Calculated properties

Cs₂TlAg₃Cl₆ (P4/mmm) by r²SCAN+rVV10 → energy separation between the two highest valence bands 0.01 eV
Rb₂NiP₂ (Cmcm) by r²SCAN+rVV10 → energy separation between the two highest valence bands 0.58 eV
Th₂N₃H (P3m1) by r2SCAN → energy separation between the two highest valence bands 0.60 eV
CdC₆O₄Cl₂·3H₂O (C2/c) by r²SCAN+rVV10 → energy separation between the two highest valence bands 0.00 eV
C₂H₆CdCl₂N₁₀ (P2₁/c) by r²SCAN+rVV10 → energy separation between the two highest valence bands 0.00 eV
TiRuF₆ (R3̄) by r²SCAN+U → energy separation between the two highest valence bands 0.00 eV
C₈H₂₀BiCuI₅N (P1̄) by r²SCAN+rVV10 → energy separation between the two highest valence bands 0.08 eV
BaB₂S₄ (R3̄c) by r²SCAN+rVV10 → energy separation between the two highest valence bands 0.00 eV
C₂₄H₁₆FeN₁₀Se₂ (P1̄) by r²SCAN+rVV10 → energy separation between the two highest valence bands 0.11 eV
AcMgH₅ (Cmcm) by r2SCAN → energy separation between the two highest valence bands 0.10 eV
SrMg₅Sb₄ (P3̄m1) by r²SCAN+rVV10 → energy separation between the two highest valence bands 0.14 eV
Bi2Ti4O11 (C2/c) by r2SCAN → energy separation between the two highest valence bands 0.00 eV
PmSc(BO₃)₂ (R3̄) by r2SCAN → energy separation between the two highest valence bands 0.29 eV
ZnAl₄S₇ (Pmn2₁) by r²SCAN+rVV10 → energy separation between the two highest valence bands 0.00 eV
YIn₂AlS₆ (C2/c) by r²SCAN+rVV10 → energy separation between the two highest valence bands 0.17 eV
ordered Hg₀.₅Cd₀.₅S (P4̄m2) by r²SCAN+rVV10 → energy separation between the two highest valence bands 0.00 eV